At the SevenNet-l3i5 (machine-learned potential) level, Li3Lu3Zn2Ag in P-62m shows a Debye temperature from elastic constants of 186.1 K.

According to PBEsol, CsAuS3 in C2/c has a Debye temperature from elastic constants of 122.9 K.